Within DD-r2SCAN, the complex formed by Mg at the Ga position and F at the N position in wurtzite GaN (space group P6₃mc) (most stable geometry for each charge state) (remark: not checked against measurements) is found to have a relaxation volume in charge state -1 with the Fermi level at the valence band maximum of 7.0 Å^3, a relaxation volume (charge state -1, electron reservoir at the CBM) of 1.0 Å^3, a slope of defect formation energy vs. (001) biaxial tensile strain, charge state -1, Fermi level at VBM of -38 meV/%, a strain derivative of the defect formation energy for uniaxial stress along [100] (tensile strain positive), charge state -1, EF at the VBM, minimum over defect orientations of -56 meV/% and a formation energy change per unit tensile strain under [100] uniaxial stress, highest value over orientations, q = -1, EF at the valence band maximum of 50 meV/%.
Within DD-r2SCAN, the complex formed by Hf at the Y position and F at the O position in cubic Y₂O₃ (space group Ia-3) (most stable geometry for each charge state) (remark: not checked against measurements) is found to have a V_rel (q = 0) of -2.7 Å^3, a lowest (most negative or least positive) strain derivative of the formation energy among defect orientations, (001) biaxial tension, q = 0 of 3 meV/%, an upper bound over defect orientations of the formation energy change per unit tensile biaxial strain in the (001) plane, defect charge 0 of 40 meV/%, a dE_f/dε for uniaxial stress ∥ [110] (ε > 0 in tension, q = 0, min. over orientations) of -2 meV/% and a strain derivative of the defect formation energy for uniaxial stress along [110] (tensile strain positive), charge state 0, maximum over defect orientations of 34 meV/%.